Simulation summary

Calculations on one H2O molecule in amorphous phase of Si2N2O (TS at one cell's bottleneck, 7 Si/5 N/2 O ring, center 1.89 Å from nearest undisplaced glass atom, min. contact H–O 1.29 Å) with r²SCAN+rVV10 (remark: a learned potential made the glass; for the intact gas, which may also react with the glass) yield a highest harmonic vibrational wavenumber of the guest in the rigid glass of 2960 cm⁻¹, an ω_harm of the guest (2nd highest mode, fixed host) of 2390 cm⁻¹, a 3rd largest harmonic wavenumber of the guest species with the host immobilized of 1790 cm⁻¹, a 4th highest harmonic frequency of the guest (host atoms fixed) of 1210 cm⁻¹, a 5th highest harmonic frequency of the guest (host atoms fixed) of 930 cm⁻¹ and a 6th highest harmonic frequency of the guest (host atoms fixed) of 760 cm⁻¹.

Calculations on one CO2 molecule in amorphous SiO2 of low density (at one cell's lowest site, centred 3 Å from the nearest atom of the undisturbed glass, closest contact C to O 3.01 Å, at rest) with r²SCAN+rVV10 (remark: the glass is a bond-switching model) yield a highest harmonic vibrational wavenumber of the guest in the rigid glass of 2420 cm⁻¹, an ω_harm of the guest (2nd highest mode, fixed host) of 1360 cm⁻¹, a 3rd largest harmonic wavenumber of the guest species with the host immobilized of 640 cm⁻¹, a 4th highest harmonic frequency of the guest (host atoms fixed) of 640 cm⁻¹, a 5th highest harmonic frequency of the guest (host atoms fixed) of 100 cm⁻¹ and a 6th highest harmonic frequency of the guest (host atoms fixed) of 80 cm⁻¹.

Calculations on one Xe atom in sp²-bonded amorphous BN (at the TS in the bottleneck ring (8 B, 8 N) of one supercell, centered 2.3 Å from the nearest atom of the undistorted network, nearest contact 2.69 Å (Xe–B)) with r²SCAN+rVV10 (remark: the glass is a bond-switching model) yield a highest harmonic vibrational wavenumber of the guest in the rigid glass of 200 cm⁻¹ and an ω_harm of the guest (2nd highest mode, fixed host) of 160 cm⁻¹.

Calculations on one CO molecule in amorphous Si4O5N2 (at one cell's bottleneck, in a ring of 8 Si, 3 N and 5 O atoms, centred 1.92 Å from the nearest atom of the undisturbed glass, closest contact C to O 2.34 Å, at the transition state) with r²SCAN+rVV10 (remark: a learned potential made the glass; for the intact gas, which may also react with the glass) yield a highest harmonic vibrational wavenumber of the guest in the rigid glass of 2150 cm⁻¹, an ω_harm of the guest (2nd highest mode, fixed host) of 310 cm⁻¹, a 3rd largest harmonic wavenumber of the guest species with the host immobilized of 290 cm⁻¹, a 4th highest harmonic frequency of the guest (host atoms fixed) of 180 cm⁻¹ and a 5th highest harmonic frequency of the guest (host atoms fixed) of 130 cm⁻¹.

Calculations on one NH3 molecule in phosphorus-doped oxide (PSG) with 1 P per 8 Si (Si32P4O74 cell) (TS at one cell's bottleneck, 7 Si/2 P/9 O ring, center 2.32 Å from nearest undisplaced glass atom, min. contact H–O 2.05 Å) with r²SCAN+rVV10 (remark: the glass is a bond-switching model) yield a highest harmonic vibrational wavenumber of the guest in the rigid glass of 3600 cm⁻¹, an ω_harm of the guest (2nd highest mode, fixed host) of 3570 cm⁻¹, a 3rd largest harmonic wavenumber of the guest species with the host immobilized of 3460 cm⁻¹, a 4th highest harmonic frequency of the guest (host atoms fixed) of 1650 cm⁻¹, a 5th highest harmonic frequency of the guest (host atoms fixed) of 1630 cm⁻¹ and a 6th highest harmonic frequency of the guest (host atoms fixed) of 1140 cm⁻¹.

Calculations on one H2O molecule in BPSG with an atomic ratio B:P:Si = 3:2:14 (modeled as Si28B6P4O75) (saddle-point configuration, bottleneck ring of one model cell (8 Si, 2 B, 1 P, 11 O), center-to-nearest-atom distance 2.04 Å in the undisturbed glass, minimum contact distance 1.58 Å (H···O)) with r²SCAN+rVV10 (remark: the glass is a bond-switching model; a lower path may be missing) yield a highest harmonic vibrational wavenumber of the guest in the rigid glass of 3710 cm⁻¹, an ω_harm of the guest (2nd highest mode, fixed host) of 3350 cm⁻¹, a 3rd largest harmonic wavenumber of the guest species with the host immobilized of 1650 cm⁻¹, a 4th highest harmonic frequency of the guest (host atoms fixed) of 730 cm⁻¹, a 5th highest harmonic frequency of the guest (host atoms fixed) of 600 cm⁻¹ and a 6th highest harmonic frequency of the guest (host atoms fixed) of 460 cm⁻¹.

Calculations on one NH3 molecule in amorphous carbon-doped silicon oxide (SiCOH) with a methyl/Si molar ratio of one third (represented by Si30C10O55H30) (solute at rest in its lowest-energy site in one amorphous cell, centred 2.22 Å from the nearest atom of the solute-free host, minimum solute–host separation r(N–Si) = 2.01 Å) with r²SCAN+rVV10 (remark: the glass is a bond-switching model) yield a highest harmonic vibrational wavenumber of the guest in the rigid glass of 3550 cm⁻¹, an ω_harm of the guest (2nd highest mode, fixed host) of 3520 cm⁻¹, a 3rd largest harmonic wavenumber of the guest species with the host immobilized of 3420 cm⁻¹, a 4th highest harmonic frequency of the guest (host atoms fixed) of 1630 cm⁻¹, a 5th highest harmonic frequency of the guest (host atoms fixed) of 1620 cm⁻¹ and a 6th highest harmonic frequency of the guest (host atoms fixed) of 1320 cm⁻¹.

With r²SCAN+rVV10, we obtain for one He atom in amorphous SiO2 with one OH group per six Si atoms (Si36O75H6 model) (at one cell's lowest site, centred 3.2 Å from the nearest atom of the undisturbed glass, closest contacts He to O 3.20 Å and He to O 3.35 Å, at rest) (remark: the glass is a bond-switching model) a highest harmonic vibrational wavenumber of the guest in the rigid glass of 70 cm⁻¹.

Calculations on one CO2 molecule in organosilicate glass (SiCOH) with CH3/Si = 2/3 (Si27C18O45H54 model) (TS geometry at one supercell's bottleneck, centred 2.02 Å from the nearest atom of the empty host, with a closest O–H contact of 2.14 Å) with r²SCAN+rVV10 (remark: the glass is a bond-switching model) yield a 7th highest harmonic frequency of the guest (host atoms fixed) of 130 cm⁻¹ and a 8th highest harmonic frequency of the guest (host atoms fixed) of 100 cm⁻¹.

Calculations on one He atom in amorphous carbon-doped silicon oxide (SiCOH) with a methyl/Si molar ratio of unity (represented by Si22C22O33H66) (solute at rest in its lowest-energy site in one amorphous cell, centred 2.4 Å from the nearest atom of the solute-free host, minimum solute–host separation r(He–H) = 2.50 Å) with r²SCAN+rVV10 (remark: the glass is a bond-switching model) yield a highest harmonic vibrational wavenumber of the guest in the rigid glass of 110 cm⁻¹ and an ω_harm of the guest (2nd highest mode, fixed host) of 90 cm⁻¹.

Calculations on one Cl2 molecule in silicon oxycarbide (amorphous, 9 at% C, 0 at% H, model formula Si42C10O64) (solute at rest in its lowest-energy site in one amorphous cell, centred 3.19 Å from the nearest atom of the solute-free host, minimum solute–host separation r(Cl–O) = 3.22 Å) with r²SCAN+rVV10 (remark: the glass is a bond-switching model; for the intact gas, which may also react with the glass) yield a highest harmonic vibrational wavenumber of the guest in the rigid glass of 550 cm⁻¹, an ω_harm of the guest (2nd highest mode, fixed host) of 80 cm⁻¹, a 3rd largest harmonic wavenumber of the guest species with the host immobilized of 60 cm⁻¹, a 4th highest harmonic frequency of the guest (host atoms fixed) of 40 cm⁻¹, a 5th highest harmonic frequency of the guest (host atoms fixed) of 30 cm⁻¹ and a 6th highest harmonic frequency of the guest (host atoms fixed) of 20 cm⁻¹.

Calculations on one HF molecule in a-SiBCN containing 8 at.% H (Si28B24N54C8H10 cell) (solute at rest in its lowest-energy site in one amorphous cell, centred 2.58 Å from the nearest atom of the solute-free host, minimum solute–host separation r(H–N) = 1.60 Å) with r²SCAN+rVV10 (remark: the glass is a bond-switching model; for the intact gas, which may also react with the glass) yield a highest harmonic vibrational wavenumber of the guest in the rigid glass of 2710 cm⁻¹, an ω_harm of the guest (2nd highest mode, fixed host) of 1010 cm⁻¹, a 3rd largest harmonic wavenumber of the guest species with the host immobilized of 970 cm⁻¹, a 4th highest harmonic frequency of the guest (host atoms fixed) of 230 cm⁻¹, a 5th highest harmonic frequency of the guest (host atoms fixed) of 100 cm⁻¹ and a 6th highest harmonic frequency of the guest (host atoms fixed) of 70 cm⁻¹.